Calculated properties

formula, symmetry, system, method, remark, result
molybdenite (MoS2), P63/mmc, Re replacing Mo, r2SCAN+rVV10 with HSE06 band edges, -, zero phonon line (hole capture at charge 0) 1.08 eV; relaxation energy (hole capture at charge 0) 0.19 eV; mean phonon energy (hole capture at charge 0) 24 meV; lower bound on the Huang Rhys factor (hole capture at charge 0) 7.9; classical barrier to nonradiative capture (hole capture at charge 0) 1.07 eV; emission width at 300 K (hole capture at charge 0) 0.24 eV
4H-SiC, -, "Li replacing C, Wyckoff 2a site, 4-fold coordinated by Si, mean neighbour distance 1.89 Å", HSE06, a charge may not be stable, zero phonon line (electron capture at charge +2) 1.69 eV; relaxation energy (electron capture at charge +2) 0.56 eV; mean phonon energy (electron capture at charge +2) 54 meV; lower bound on the Huang Rhys factor (electron capture at charge +2) 10.5; classical barrier to nonradiative capture (electron capture at charge +2) 0.57 eV; emission peak if radiative (electron capture at charge +2) 1.13 eV
zinc-blende GaSb, F-43m, interstitial N, HSE06, an unsure finite-size correction; a lower state may be missing; this method missed its lab check on levels, zero phonon line (electron capture at charge 0) 0.52 eV; relaxation energy (electron capture at charge 0) 0.32 eV; mean phonon energy (electron capture at charge 0) 26 meV; lower bound on the Huang Rhys factor (electron capture at charge 0) 11.9; classical barrier to nonradiative capture (electron capture at charge 0) 0.03 eV
2H-WS2, P63/mmc, interstitial Ti atom, r2SCAN+rVV10 with HSE06 band edges, a lower state may be missing, zero phonon line (hole capture at charge +1) 0.89 eV; relaxation energy (hole capture at charge +1) 0.08 eV; mean phonon energy (hole capture at charge +1) 33 meV; lower bound on the Huang Rhys factor (hole capture at charge +1) 2.4; classical barrier to nonradiative capture (hole capture at charge +1) 2.03 eV; emission width at 300 K (hole capture at charge +1) 0.16 eV